hexagonal AlSi2C2N (space group P6_3mc), (11-20) slab; r²SCAN; surface energy 2.75 J m⁻²
monoclinic CsLiCo2Si4O10F2 (space group C2/m); r²SCAN+U+rVV10; density ρ 3.80 g cm⁻³; formation energy with respect to competing phases -44 meV atom⁻¹
hexagonal yttrium bismuth selenide (Y2BiSe) (space group P6_3/mmc), compare: mixture; LDA; LDA equilibrium volume 26.01 Å3/atom; LDA-calculated formation enthalpy ΔH_f at 0 K -1.435 eV/atom
hexagonal Mn2Al5 intermetallic (space group P6_3/mmc), double counting: fixed, bands: r2scan, kelvin: 600; r²SCAN+DMFT at 600 K with a fixed double counting; magnetic-ion character at the poorer band edge in DMFT, set to 0 if gapless or if a wide band determines the gap 0.00 %
monoclinic Rh2Sb2Se5 (space group Cm); a learned potential, on a structure that the potential relaxed and DFT didn't; mean atomic volume of the structure optimised with a machine-learned potential and not with DFT 23.68 Å3/atom; MLFF formation energy E_form of the MLFF-optimised structure without DFT re-optimisation -0.250 eV/atom; ML-potential decomposition energy (negative if stable, structure relaxed by the potential and not by DFT) 252 meV atom⁻¹
Y2ZnNiSe5 (space group P1); r²SCAN+rVV10; highest magnetic moment on any atom 1.31 Bohr magnetons; spin polarization ratio at the Fermi energy (absolute value) 36 %; energy of the lowest non-ferromagnetic order relative to the ferromagnetic state -23 meV per magnetic atom
Bi2ZrSnS6 (space group P21/m); r²SCAN+rVV10; enthalpy of formation -0.85 eV/atom
monoclinic lanthanum gallium phosphide (LaGa2P3) (space group P2_1/m); r²SCAN+rVV10; enthalpy of formation -0.79 eV/atom